| Compound | Space group | System | Functional | N(E) within ~0.4 eV of E<sub>F</sub> [states/eV per atom] |
|---|---|---|---|---|
| Sc<sub>4</sub>AsBi<sub>3</sub> | Cmmm | neutral V<sub>Bi</sub> defect (site 2 of 2), calculated in a cell of 32 atoms | r2SCAN | 0.280 |
| GeSe | P6<sub>3</sub>/mmc | - | LDA | 0.209 |